1. Al4(P2S6)3 [C2], self-trapped hole: r²SCAN+rVV10 self-trapping energy EST 0.06 eV, energy level above the valence band maximum 0.31 eV, distortion energy E_dist 0.25 eV
2. Cu1 Ga1 S1 Te1 [Cc, monoclinic], vacant tellurium site (Va_Te): HSE06 hybrid DFT (remark: further charges may be stable) (2+/0) level relative to the valence band maximum 0.24 eV, (2+/0) level's depth below the conduction band minimum 1.39 eV, (0/2-) level relative to the valence band maximum 1.22 eV, (0/2-) level's depth below the conduction band minimum 0.41 eV